With r2SCAN+D3(BJ)-ATM, we obtain for Ca$_{8}$N$_{4}$Se (F$\bar{4}$3m) a formation enthalpy of -1.10 eV/atom.